Q: What does HSE06 give for lanthanum- and cerium-doped Pca2_1 ZrO$_2$ with the two dopants on 12.5% and 6.25% of the cation sites respectively and 3.12% of the O sites vacant for charge compensation (stress-free, one quasi-random Zr26La4Ce2O62 cell, single domain, axis 1 the long one and 3 along the polarization as counted from fluorite) (remark: not checked against measurements; the polar phase is strongly distorted)?
A: The C11 is 298 GPa, the C22 is 366 GPa, the C33 is 366 GPa, the C23 is 129 GPa, the C13 is 99 GPa and the C12 is 112 GPa.